## CsBiSnBr6 (P312)
r²SCAN with spin–orbit coupling results
VB spin splitting: 41 meV
spin splitting of the conduction band: 300 meV

## CsRbS2SeSi (C2/m)
r²SCAN with spin–orbit coupling results
VB spin splitting: 0.00 meV
linear spin-splitting coefficient for holes: 0.00 eV Å
spin splitting of the conduction band: 0.00 meV
spin-splitting parameter α of the conduction band: 0.00 eV Å

## S4Sn3Sr (Pm)
r²SCAN with spin–orbit coupling results
VB spin splitting: 2 meV
spin splitting of the conduction band: 59 meV

## BaBe2H6 (C2/c)
r²SCAN with spin–orbit coupling results
VB spin splitting: 0.00 meV
linear spin-splitting coefficient for holes: 0.00 eV Å
spin splitting of the conduction band: 0.00 meV
spin-splitting parameter α of the conduction band: 0.00 eV Å

## Al2Ba2CaSb4 (C2/m)
r²SCAN with spin–orbit coupling results
VB spin splitting: 0.00 meV
linear spin-splitting coefficient for holes: 0.00 eV Å
spin splitting of the conduction band: 0.00 meV
spin-splitting parameter α of the conduction band: 0.00 eV Å

## N5Rb (Pmmn)
r²SCAN with spin–orbit coupling results
VB spin splitting: 0.00 meV
linear spin-splitting coefficient for holes: 0.00 eV Å
spin splitting of the conduction band: 0.00 meV
spin-splitting parameter α of the conduction band: 0.00 eV Å

## Br4K2Sn (P21212)
r²SCAN with spin–orbit coupling results
VB spin splitting: 0.00 meV
spin splitting of the conduction band: 0.00 meV

## C20H15N3O (P-1)
r²SCAN with spin–orbit coupling results
VB spin splitting: 0.00 meV
linear spin-splitting coefficient for holes: 0.00 eV Å
spin splitting of the conduction band: 0.00 meV
spin-splitting parameter α of the conduction band: 0.00 eV Å

## Tl2Ni3PdSe6 (P-3m1)
r²SCAN with spin–orbit coupling results
VB spin splitting: 0.00 meV
linear spin-splitting coefficient for holes: 0.00 eV Å
spin splitting of the conduction band: 0.00 meV
spin-splitting parameter α of the conduction band: 0.00 eV Å

## Cs2Cu2SSe (Amm2)
r²SCAN with spin–orbit coupling results
VB spin splitting: 0.00 meV
spin splitting of the conduction band: 0.00 meV

## AuI2Rb (R-3m)
r²SCAN with spin–orbit coupling results
VB spin splitting: 0.00 meV
linear spin-splitting coefficient for holes: 0.00 eV Å
spin splitting of the conduction band: 0.00 meV
spin-splitting parameter α of the conduction band: 0.00 eV Å

## Ag2AsInSe4 (P1)
r²SCAN with spin–orbit coupling results
VB spin splitting: 5 meV
linear spin-splitting coefficient for holes: 0.14 eV Å
spin splitting of the conduction band: 34 meV

## Al2CaN4Si (Pmn21)
r²SCAN with spin–orbit coupling results
VB spin splitting: 0.00 meV
spin splitting of the conduction band: 0.00 meV

## GeMgO3 (Pbca)
r²SCAN with spin–orbit coupling results
VB spin splitting: 0.00 meV
linear spin-splitting coefficient for holes: 0.00 eV Å
spin splitting of the conduction band: 0.00 meV
spin-splitting parameter α of the conduction band: 0.00 eV Å

## C5H3AgN6 (P21/c)
r²SCAN with spin–orbit coupling results
VB spin splitting: 0.00 meV
linear spin-splitting coefficient for holes: 0.00 eV Å
spin splitting of the conduction band: 0.00 meV
spin-splitting parameter α of the conduction band: 0.00 eV Å

## NO2SnY (P63cm)
r²SCAN with spin–orbit coupling results
VB spin splitting: 0.00 meV
spin splitting of the conduction band: 0.00 meV

## C3H4N4O2 (P21/c)
r²SCAN with spin–orbit coupling results
VB spin splitting: 0.00 meV
linear spin-splitting coefficient for holes: 0.00 eV Å
spin splitting of the conduction band: 0.00 meV
spin-splitting parameter α of the conduction band: 0.00 eV Å

## O6Sr2TiZr (P4mm)
r²SCAN with spin–orbit coupling results
VB spin splitting: 0.00 meV
spin splitting of the conduction band: 0.00 meV

## AgCuGeSe3 (Cc)
r²SCAN with spin–orbit coupling results
VB spin splitting: 43 meV
spin splitting of the conduction band: 47 meV
spin-splitting parameter α of the conduction band: 0.89 eV Å

## AlGeTe3 (P-31m)
r²SCAN with spin–orbit coupling results
VB spin splitting: 0.00 meV
linear spin-splitting coefficient for holes: 0.00 eV Å
spin splitting of the conduction band: 0.00 meV
spin-splitting parameter α of the conduction band: 0.00 eV Å

## Rb2Ni3S4 (Fmmm)
r²SCAN with spin–orbit coupling results
VB spin splitting: 0.00 meV
linear spin-splitting coefficient for holes: 0.00 eV Å
spin splitting of the conduction band: 0.00 meV
spin-splitting parameter α of the conduction band: 0.00 eV Å

## F8Ge2Hf (C2/m)
r²SCAN with spin–orbit coupling results
VB spin splitting: 0.00 meV
linear spin-splitting coefficient for holes: 0.00 eV Å
spin splitting of the conduction band: 0.00 meV
spin-splitting parameter α of the conduction band: 0.00 eV Å

## C12H11Br2NO2 (P-1)
r²SCAN with spin–orbit coupling results
VB spin splitting: 0.00 meV
linear spin-splitting coefficient for holes: 0.00 eV Å
spin splitting of the conduction band: 0.00 meV
spin-splitting parameter α of the conduction band: 0.00 eV Å

## AgC5O3NH4S (C2)
r²SCAN with spin–orbit coupling results
VB spin splitting: 2 meV
spin splitting of the conduction band: 0.00 meV